First-principles data

Task: estimate the HSE06 ΔSCF on r²SCAN+rVV10 geometries result for a C atom (bonded to H, N and C; one of 2 alike) of intact adsorbed pyridine on pristine (001) facet of m-HfO₂ (surface coverage 0.95 nm⁻²) (remark: not checked against measurements; the surface is metastable, as it has a lower form; a bond of the surface opens).
Answer: core-level C 1s binding-energy shift (relative to C bonded to H, N and C in gaseous pyridine) 0.48 eV

Task: estimate the HISS result for an O vacancy near the amorphous-Al₂O₃/bixbyite-In₂O₃(001) interface (5.2 Å from interface 1 on the amorphous Al₂O₃ side) (remark: one site in one model; shallow levels aren't counted; the defect moves or rebonds away from this site; a nearby site is lower; a lower state of another sort isn't counted; a lower structure may be missing).
Answer: net charge of the most stable defect state at E_F − E_V = 0 in bixbyite In₂O₃ 2 e and charge state of lowest formation energy with E_F at the CBM of In₂O₃ in the bixbyite structure 1 e

Task: estimate the harmonic transition-state theory on rev-vdW-DF2 result for CH₃I(ads) → CH₃(ads) + I(ads) on NiAl(110) with mixed Al/Ni termination (remark: this method missed its lab check on barriers).
Answer: log₁₀ of the forward rate constant k_f (s⁻¹) at 200 °C 8.7, log₁₀ of the forward rate constant k_f (s⁻¹) at 300 °C 9.5, log₁₀ of the forward rate constant k_f (s⁻¹) at 400 °C 10.2, log10 k_b (s⁻¹ per site, unit coverages) at 300 °C 1.5 and log₁₀ of the surface reaction probability per collision from the gas phase at 300 °C -1.4

Task: estimate the r²SCAN+rVV10 result for Zn adatom on free-standing 1H-WS₂ monolayer with a WS_6 vacancy, one W removed with all six nearest S (remark: this method missed its lab check; the empty opening is metastable).
Answer: maximum binding energy over all sites, relative to the free atom (positive = bound) 4.28 eV, E_f at the lowest-energy site (μ_Zn = bulk Zn) -2.59 eV and energy at the most stable site relative to an adatom on the pristine sheet -4.11 eV